Computed values

According to ωB97M-V/SMD//B3LYP-D4, the first transition state for Y–O bond cleavage in Y(OH)$_{2}$(H$_{2}$O)-OY(OH)$_{2}$(H$_{2}$O) (Y$_{2}$O$_{3}$ cluster model) by HF in water (3 further explicit waters, etchant at 1 mol/L, a path on which the metal first binds the new group; at this point: Y-F forms) has a Y-O Wiberg bond order (bond to the leaving group) of 0.47, an intrinsic atomic orbital charge on the central Y of 1.50 e, an intrinsic atomic orbital charge on the leaving O of -0.84 e and a Y-F Wiberg bond order (forming bond) of 0.10.
According to DFT-r2SCAN, cleavage through a sheet of interstitial N in the (0001) plane of Ru (P63/mmc) (3.95 N per nm² or 1 per 4 primitive cells of the plane, neutral cell, cut between atomic planes 2.13 Å apart) has a rigid separation energy (at a rigid opening of 0.25 Å) of 0.447 J/m², a rigid separation energy (at a rigid opening of 0.45 Å) of 1.132 J/m², a rigid separation energy (at a rigid opening of 0.49 Å) of 1.278 J/m², a rigid separation energy (at a rigid opening of 0.65 Å) of 1.853 J/m², a rigid separation energy (at a rigid opening of 0.9 Å) of 2.656 J/m² and a rigid separation energy (at a rigid opening of 1.4 Å) of 3.743 J/m².
According to r2SCAN + T-matrix and Boltzmann transport, a Zr atom occupying a B lattice site in cubic AsB (defect charge +1, Zr in a relaxed off-site position, scattering by free carriers excluded, 1e20 defects per cm³) (remark: this method missed its lab check on dopants that give free carriers) has a lattice thermal conductivity at 300 K (with only the defect's mass change) of 180 W/(m K) and a lattice thermal conductivity at 300 K (with only the defect's force-constant change) of 113 W/(m K).
At the rev-vdW-DF2 on r2SCAN+rVV10 geometries level, one HF molecule in amorphous SiO2 with one OH group to six Si (modelled as Si36O75H6) (at one cell's lowest site, centred 1.65 Å from the nearest atom of the undisturbed glass, closest contact H to O 1.55 Å) (remark: not checked against measurements; the glass is a bond-switching model) shows a solution energy (from the free gas, negative if bound) of -0.64 eV.
At the one-shot HSE06 on r2SCAN+rVV10 orbitals and geometries level, an unsupported (101) slab of rutile SnO$_{2}$ (space group P42/mnm) containing 10 cation layers (clean slab) (remark: not checked against measurements; a one-shot gap may be too wide; the k-mesh can miss a band edge) shows an electron affinity (mean of both faces) of 5.97 eV and a calculated band gap (counting any surface states) of 2.42 eV.
According to B2GP-PLYP-D3(BJ)//ωB97X-D3(BJ), the gas-phase dissociative ionization e⁻ + SnCpMe3 → SnMe3 + Cp⁺ + 2 e⁻ (remark: not checked against measurements) has a thermochemical threshold energy at 0 K of 10.75 eV.
According to optB88-vdW//rev-vdW-DF2, C2H5 adsorbed on Si-terminated NbSi2(10-12) (remark: the same calculation in rev-vdW-DF2 missed its lab check) has a formation energy (against CH4(g) and H2(g)) of 0.53 eV.
According to r2SCAN+rVV10, the band of the torsion of NH2 bonded to N (mixed with the skeletal bend at Mo bonded to four F and two N; one mode per cell) at the reacting site after the step N-MoF5* + N2H4 → N-MoF4(NHNH2)* + HF (earlier: MoF6 binds at N-H and loses F as HF; one surface proton had also moved) on (0001)-oriented β-Si$_{3}$N$_{4}$ with 6.0 NH$_{2}$ and 6.0 NH surface species per nm² (cell area 1.5 nm²) (remark: such values missed their lab check in r2SCAN+rVV10; the product may have lower forms; less sure, as it couples to atoms that were held) has a harmonic wavenumber of 310 cm-1.
According to DFT-r2SCAN, Se_N at the (0001) I2 stacking fault in GaN (P6$_{3}$mc, #186) (charge state +1) (remark: not checked against measurements) has a segregation energy (on the site nearest the fault plane, negative if bound, from the side of the polar fault on which the guest's energy is lower) of -0.004 eV and a segregation energy (on the lowest site near the fault, negative if bound, from the side of the polar fault on which the guest's energy is lower) of -0.028 eV.
At the PBEsol on HSE06 geometries level, a P atom occupying a Si lattice site adjacent to a native O interstitial in quartz (O$_{2}$Si) (P3$_{2}$21, #154) (charge 0, spin 1/2, about C2 symmetry, nucleus: Si with 4 O at 1.61 to 1.62 Å, 3.2 Å from the atom with the most spin, mean of 2 alike) shows a net spin on the atom (in its Voronoi cell) of 0.001 electrons.
According to PW6B95-D3(BJ)//ωB97X-D3(BJ), the product complex for the gas-phase abstraction reaction MoO$_{2}$F$_{2}$ + SiH$_{3}$ → MoO$_{2}$F + SiH$_{3}$F (doublet state) (remark: not checked against measurements) has an enthalpy at 298 K relative to the separated reactants of -126.8 kJ/mol.
According to DFT-r2SCAN, an extra Sn atom in amorphous W2N (relaxed from the largest voids, mean over sites) (remark: this method missed its lab check; a learned potential made the glass; a lower path may be missing; the glass settled further at some sites; single hops understate the barrier to diffusion) has a barrier of the easiest single hop of 3.02 eV and a solution energy at the easiest hop's saddle (against bulk Sn) of 3.94 eV.
At the scalar-relativistic r2SCAN level, the cadmium–bismuth neutral-atom pair in isolation (lowest-energy electronic solution found, vs. two non-interacting atoms) (remark: not checked against measurements; lacks spin-orbit coupling, which matters here) shows an interaction energy (1.2 Å apart) of 146.2 eV, an interaction energy (1.3 Å apart) of 95.40 eV, an interaction energy (1.4 Å apart) of 62.25 eV, an interaction energy (1.5 Å apart) of 40.84 eV, an interaction energy (1.6 Å apart) of 26.88 eV and an interaction energy (1.8 Å apart) of 11.65 eV.
According to PBE0-D4//rev-vdW-DF2, solid Y2(C4H14NSi2)6 (C4H14NSi2 has SMILES C[SiH](C)[N-][SiH](C)C) (molecular solid, space group: P$\bar{1}$, formula units per primitive cell: 2) (remark: the same calculation in rev-vdW-DF2 missed its lab check on differences between like compounds; melting and decomposition are ignored; this method overstates metal-organics' vapor pressures, on average over tenfold) has a log10 of the vapor pressure in Pa (25 °C) of -4.3, a log10 of the vapor pressure in Pa (100 °C) of 1.1, a log10 of the vapor pressure in Pa (150 °C) of 3.6, a log10 of the vapor pressure in Pa (200 °C) of 5.6 and a sublimation temperature at a vapor pressure of 1 Torr of 392 K.
According to r2SCAN + a Boltzmann size-effect model, D022 Pd$_{3}$Ta (monocrystalline with (110) top facet, current flow along [1$\bar{1}$1], zero surface specularity) (remark: not checked against measurements; its bulk resistivity comes from a calculation that missed its lab check) has a square-wire resistivity at 295 K (5 nm wide) of 44.4 μΩ cm, a square-wire resistivity at 295 K (10 nm wide) of 27.8 μΩ cm and a square-wire resistivity at 295 K (20 nm wide) of 19.3 μΩ cm.
According to DFT-PBEsol, Si substituting for Mo at the Σ5 (310)[001] symmetric tilt grain boundary in bcc Mo (0 K tensile test normal to the GB at fixed cross section, one Si solute per 0.31 nm² of GB, bicrystal model with 52 sites, 5.2 Å smallest width and 13 Å GB spacing, elongation relative to the clean bicrystal, tension positive) has a normal stress (at 0% strain) of 3.4 GPa, a normal stress (at 3% strain) of 13.4 GPa, a normal stress (at 6% strain) of 21.6 GPa, a normal stress (at 9% strain) of 27.8 GPa and a normal stress (at 12% strain) of 30.0 GPa.